compound, symmetry, case, theory, remark, result
Ge1 S7 Sb4, P21/m, "lead substituting for germanium (PbGe), 1 in 4", rev-vdW-DF2, -, computed maximum gap around the Fermi energy 0.944 eV; computed electronic gap between occupied and empty levels 0.944 eV
Cu1 Ga1 Sr1 Zn2, Imm2, -, vdW-DF3-opt1, -, density of states within about 0.2 eV of the Fermi energy 0.513 states/eV per atom
Br6 Ca1 Pb2, -, sheet, r2SCAN+rVV10, -, E_vac − E_VBM 7.31 eV
chalcopyrite CuAlSe2, I-42d, "Ni substituting for Cu, 25% Ni", LDA, -, M_tot per cell 1 Bohr magnetons; maximum site-projected spin moment 0.722 Bohr magnetons
YPt2In, P21/m, "(100) surface, 10.5 Å film", r2SCAN+SOC, doubtful: it includes the strain energy of another functional's geometry, surface formation energy 0.94 J/m^2
C2 Hf1 N3 Zr4, I4mm, "tantalum substituting for zirconium (TaZr) (site 3 of 4), 1 in 20", r2SCAN, -, ΔE_sub 0.69 eV
Cu6 Ge2 Y1, P4/mmm, "neutral yttrium vacancy (VY), 36-atom cell, from the pure elements", PET-MAD-S 1.6 (machine-learned potential), -, E_form 4.03 eV
hexagonal perovskite barium nickelate, -, -, r2SCAN+rVV10, -, formation energy per atom -2.03 eV/atom